DFT results

- Ca2Pt2GaSn3 in Cm: r2SCAN meta-GGA lowest Γ-point phonon frequency excluding acoustic modes (imaginary reported as negative) 56.60 cm^-1